Computed values

When trigonal Ga2Al2SbAs3 (#156) is calculated with GGA-PBE (remark: doubtful: it includes the strain energy of another functional's geometry), the ΔE_mix vs. P3m1 GaAlSb2 and P3m1 GaAlAs2 is 16.68 meV atom⁻¹. When a neutral lithium interstitial in orthorhombic NiSi3P4 (#42) (under +0.75% of biaxial strain in the (110) plane, 32-atom cell, from the pure elements) is calculated with WC (remark: doubtful: it includes the strain energy of another functional's geometry), the E_f is 0.43 eV. We ran GGA-PBEsol on tetragonal B2Te5 (100) (#87) (7.6 Å film) and found that its calculated lowest direct bandgap is 0.747 eV. When tetragonal ordered PbS0.5Se0.5 (100) (#129) (4.2 Å film) is calculated with HSE06@PBE, the electron affinity is 2.98 eV.